Calculated properties

transition state in the aqueous cleavage of the In-P bond of In(OH)2(H2O)-PH2 (a cluster model of InP) by water, no further explicit waters, etchant at 1 mol/L, hydrolysis; at this point: In-O forms, In-P breaks and H transfer by B3LYP-D4/C-PCM => In–P distance to the leaving group 3.155 Å, magnitude of the unstable-mode frequency 1418 cm-1, length of the forming In–O bond 2.265 Å, angle of the bond being formed to the leaving-group bond 157 °
second intermediate in the aqueous oxidation of the In-P bond of In(OH)2(H2O)-PH2 (a cluster model of InP) by H2O2 with H3O⁺, 3 further explicit waters, etchant at 1 mol/L, its parts already together, multistep oxidation; at this point: with the bond whole and a new group other than water on the metal after the oxidant has split by B3LYP-D4/C-PCM => In–P distance to the leaving group 2.584 Å
the second transition state in the aqueous cleavage of the In-P bond of InCl2(H2O)-PH2 (a cluster model of InP) by OH⁻, 3 further explicit waters, etchant at 1 mol/L, hydrolysis; at this point: In-P breaks by B3LYP-D4/C-PCM => In–P distance to the leaving group 3.334 Å, magnitude of the unstable-mode frequency 46 cm-1
the first intermediate in the aqueous cleavage of the In-P bond of In(OH)2(H2O)-PH2 (a cluster model of InP) by HF, 3 further explicit waters, etchant at 1 mol/L, a path on which the metal first binds the new group; at this point: with the bond whole and no new group other than water on the metal by B3LYP-D4/C-PCM => In–P distance to the leaving group 2.732 Å
third transition state in the aqueous oxidation of the In-P bond of InCl2(H2O)-PH2 (a cluster model of InP) by H2O2, 3 further explicit waters, etchant at 1 mol/L, multistep oxidation; at this point: P-O forms, In-P breaks and O-O breaks by B3LYP-D4/C-PCM => In–P distance to the leaving group 3.052 Å, magnitude of the unstable-mode frequency 548 cm-1
second saddle point on the path by which water cleaves the In–P bond of the InP model compound InCl2(H2O)-PH2 in aqueous solution, 3 further explicit waters, in pure water, hydrolysis; at this point: In-P breaks by B3LYP-D4/C-PCM => In–P distance to the leaving group 3.565 Å, magnitude of the unstable-mode frequency 45 cm-1
third transition state in the aqueous oxidation of the In-P bond of In(OH)2(H2O)-PH2 (a cluster model of InP) by HO2⁻, 3 further explicit waters, etchant at 1 mol/L, multistep oxidation; at this point: 2 H transfers by B3LYP-D4/C-PCM => In–P distance to the leaving group 2.717 Å, magnitude of the unstable-mode frequency 716 cm-1
transition state of the first step in aqueous-phase In-P cleavage of the InP model compound In(OH)2(H2O)-PH2 by H2O, 1 further explicit water, in pure water, hydrolysis; at this point: 3 H transfers by B3LYP-D4/C-PCM => In–P distance to the leaving group 2.544 Å, magnitude of the unstable-mode frequency 1152 cm-1
second transition state in the aqueous oxidation of the In-P bond of In(OH)2(H2O)-PH2 (a cluster model of InP) by HO2⁻, 3 further explicit waters, etchant at 1 mol/L, multistep oxidation; at this point: In-O forms by B3LYP-D4/C-PCM => In–P distance to the leaving group 2.561 Å, magnitude of the unstable-mode frequency 67 cm-1, length of the forming In–O bond 3.040 Å, angle of the bond being formed to the leaving-group bond 73 °
the third transition state in the aqueous cleavage of the In-P bond of In(OH)2(H2O)-PH2 (a cluster model of InP) by HCl, 3 further explicit waters, etchant at 1 mol/L, its parts already together, a path on which the metal first binds the new group; at this point: In-P breaks by B3LYP-D4/C-PCM => In–P distance to the leaving group 3.661 Å, magnitude of the unstable-mode frequency 62 cm-1
intermediate in the aqueous oxidation of the In-P bond of In(OH)2(H2O)-PH2 (a cluster model of InP) by Cl2, 3 further explicit waters, etchant at 1 mol/L, multistep oxidation; at this point: with the bond whole and no new group other than water on the metal after the oxidant has split by B3LYP-D4/C-PCM => In–P distance to the leaving group 2.805 Å
the third transition state in the aqueous cleavage of the In-P bond of In(OH)2(H2O)-PH2 (a cluster model of InP) by HF, 3 further explicit waters, etchant at 1 mol/L, a path on which the metal first binds the new group; at this point: In-P breaks by B3LYP-D4/C-PCM => In–P distance to the leaving group 3.624 Å, magnitude of the unstable-mode frequency 56 cm-1